Calculated properties

- KZnP [P6_3/mmc, hexagonal], V_K: a hydrogen-like model (on r2SCAN's band mass) (remark: a hydrogen-like estimate) acceptor level above the VBM 0.06 eV, distance of the deepest charge transition level from the closer band edge 0.06 eV
- K2Bi4O11 [R-3c, rhombohedral]: r2SCAN meta-GGA density ρ 7.47 g/cm^3, atomisation energy per atom 3.58 eV per atom, electronic DOS g(EF) 0.035 per eV per atom
- HgBeF4 [I41/a]: r2SCAN meta-GGA modulus of elasticity in shear 29 GPa, Young's modulus (Y) 78 GPa
- Li2MgHfZrN4 [P2_1/m, monoclinic]: r2SCAN meta-GGA density ρ 6.35 g/cm^3, decomposition energy (negative if stable) 13 meV/atom, atomisation energy per atom 5.48 eV per atom
- LaNbO4 [I41/amd]: r2SCAN meta-GGA density ρ 4.96 g/cm^3, decomposition energy (negative if stable) 77 meV/atom, atomisation energy per atom 6.97 eV per atom [lab value: LaNbO4 (monoclinic, C2/c): density 5.906 g/cm³ (powder, X-ray density, XRD unit cell)]
- Tc5Ge2As5 [P-4n2, tetragonal]: r2SCAN+rVV10 max. atomic moment 0.50 μ_B, saturation magnetic polarisation Js 0.12 T, Fermi-level spin polarization magnitude 69 %, ferromagnetic stabilization energy relative to the lowest competing magnetic order 7 meV per magnetic atom
- Li2Sn3O7 [Pnma]: r2SCAN+rVV10 density ρ 5.42 g/cm^3, decomposition energy (negative if stable) 113 meV/atom, atomisation energy per atom 4.72 eV per atom
- Ag3CrF6 [P2_1/c, monoclinic], (001)-oriented surface: r2SCAN meta-GGA r2SCAN molecular adsorption energy of H2 -0.22 eV
- Na17BaMg18RhBi17 [Cm, monoclinic]: r2SCAN+rVV10 enthalpy of formation -0.5 eV per atom
- Ag8MnGa7O8SeS7 [P1, triclinic]: r2SCAN meta-GGA B0 36 GPa
- LiAgSiS3 [Cc, monoclinic], P_S: the study of a defect (r2SCAN, against HSE06's band edges) formation energy of the defect with the Fermi level at mid-gap, under growth conditions that favour it 0.68 eV
- Li2BiTaO6 [Pc]: r2SCAN+rVV10 enthalpy of formation -2.2 eV per atom